DFT results

| Compound | Symmetry | System | Method | Volume [Å^3/atom] |
|---|---|---|---|---|
| NiCaF$_{6}$ | R$\bar{3}$ | uniaxial [1$\bar{1}$00] strain of +1.5% | r2SCAN+rVV10 | 12.4 |
| ScPt2Ni | P4/mmm | - | DFT-r2SCAN | 14.8 |
| silicon ditelluride | Ibam | -1.5% equibiaxial strain in (001) | vdW-DF-cx | 31.2 |
| AgSbS | C2/m | - | PET-OMat-S (machine-learned potential) | 25.4 |